HfGeO4 [No. 141], Ga on the Ge site, 1/8 substitution / r²SCAN / lattice constant a 6.673 Å / lattice constant c 6.288 Å / mean distance from the doped site to its 4 nearest neighbours 1.815 Å / change in volume per atom 0.535 %
Cs2Li4AsSb [No. 25], Zn on the Li site (next to 1 As, 3 Li and 2 Sb), 1/16 substitution / RS-DDH / calculated gap between filled and empty levels 0.649 eV / net spin moment of the cell 1 μB / largest spin moment on one atom 0.088 μB
In5Ga3Sb8 [No. 1], Si on the Ga site (site 3 of 3), 1/6 substitution / r²SCAN (remark: doubtful) / substitution energy 1.4 eV
Rh3Cu [No. 166], (11-20)-oriented surface, d_slab = 6.7 Å / BEEF-vdW (remark: doubtful: it includes the strain energy of another functional's geometry) / surface energy 2.2 J/m²
NaLiCuAs [No. 40] / r²SCAN / shear modulus (Hill average) 17.99 GPa / Young's modulus (Hill average) 46.58 GPa / energy of mixing from Na2CuAs and Li2CuAs in the Cmcm structure 33.12 meV/atom / Poisson's ratio (Hill average) 0.294 / longitudinal speed of sound in a polycrystal 4.056 km/s / transverse speed of sound in a polycrystal 2.189 km/s
KClF6 [No. 148], (11-20)-oriented surface, d_slab = 11.2 Å / PBEsol+D3(BJ) / ionization potential 8.2 eV
TiNbSb [P4/nmm], (100) surface, 8.8 Å film / LDA / work function 3.6 eV
CsK2At3 [P-3m1] / LDA / calculated band gap 2.8 eV
MgBe2S3 [No. 9], (010)-oriented surface, d_slab = 16.4 Å / HSE06 / surface energy 0.6 J/m²
Al5As2Sb3 [No. 8], neutral Al vacancy (site 5 of 5), 70-site supercell, all Δμ = 0 relative to the elemental phases / GGA-PBEsol / defect formation energy 2.8 eV
CaMnF5 [No. 15] / HSE06 (remark: not the ground state; doubtful) / calculated widest gap near the Fermi level 3.101 eV
Fe2Zr3Si4 [No. 12] / HSE06 / density of states within about 0.2 eV of the Fermi level 0.264 states/eV per atom